Simulation summary

Task: estimate the LDA result for ordered LiTaSe$_{0.5}$Te$_{1.5}$ (P3m1, No. 156).
Answer: formation energy -0.7 eV per atom

Task: estimate the PBEsol result for Sc$_{3}$SbO$_{3}$ (C2/m, No. 12) (remark: without LO-TO splitting).
Answer: highest zone-center phonon frequency 560 cm⁻¹

Task: estimate the revTPSS result for AlInY$_{3}$N$_{5}$ (R3m, No. 160).
Answer: volume 13 Å³ per atom

Q: What does r2SCAN+rVV10 give for Mo$_{3}$W$_{4}$ (I4/mmm, No. 139) (uniaxially strained by +1% along [110]) (remark: doubtful)?
A: The density of states within about 0.2 eV of the Fermi level is 0.441 states/eV per atom.